crystal, symmetry, system, theory, remark, result, experiment
face-centered cubic Au, -, (001) in-plane biaxial strain of +0.8%, PBEsol, -, volumetric mass density 19.23 g/cm^3; mean NN distance 2.876 Å; minimum distance from Au to its nearest neighbors 2.876 Å; d_max from Au to its first coordination shell 2.908 Å; strain perpendicular to the (001) plane -1.454 %, "unstrained Au (ccp, Fm-3m): density = 19.32 g/cm³ (293 K)"
ordered W0.5Mo0.5C, #25, [010] axis strained uniaxially by -1.6%, PBE, -, DOS within ~0.2 eV of EF 0.183 states/eV per atom; average electron speed at the Fermi level 5.189 10⁵ m/s, -
CoCu, P63/mmc, -, PBEsol, -, magnetization M 0.83 μ_B/atom, -
GeSi3C3Sn, P3m1, -, GFN1-xTB (tight binding), without LO-TO splitting, highest Γ-point phonon frequency 806 1/cm, -
Co2IrRu, #12, [010] axis strained uniaxially by +0.8%, PBE, -, d_max from Co to its first coordination shell 2.674 Å; average Poisson strain -0.186 %, -
Ti5Nb2N7, C2/m, +1.5% biaxial strain in the (010) plane, PBE, -, V/N 10.1 Å³ per atom, -
ordered CoPdSi0.5Ge0.5, #156, same cell size and shape as Co2Ni2SiGe, PBE, -, DOS within ~0.2 eV of EF 0.644 states/eV per atom, -
Al2TlP3, #119, -, PBE, -, lowest optical phonon frequency at Γ (imaginary shown as negative) 63.68 1/cm, -
ZnAg, #123, initial space group Cmmm, rSCAN, doubtful: it includes the strain energy of another functional's geometry, relative energy E_rel (reference: P4/mmm structure) 0.53 meV atom⁻¹, -
Mo3NbS8, #187, [0001] axis strained uniaxially by +0.75%, PBE+D3(BJ), -, lattice constant a 3.185 Å; lattice parameter c 24.15 Å; volumetric mass density 4.988 g/cm^3; mean NN distance 2.416 Å; minimum distance from S to its nearest neighbors 2.406 Å; d_max from S to its first coordination shell 2.442 Å, -
BaCoFeAs2, I-4m2, -1% biaxial strain in the (001) plane, PBE+SOC, -, calculated E_gap 0.00 eV, -
Ta3Nb2Ru5, P2/m, -, PBE, -, V/N 16.0 Å³ per atom, -
VWC2, #25, -, MACE-MPA-0 (machine-learned potential), -, bulk modulus B 398 GPa, -
MoZr2N3, #164, -, LDA, -, calculated E_gap 0.00 eV, -
Co3Ni2Ru, #156, -, PBE, -, magnetization M 0.92 μ_B/atom, -
In3Cu4ScO8, #12, (001) in-plane biaxial strain of -0.8%, PBE, -, conduction-band effective mass 0.53 m_e, -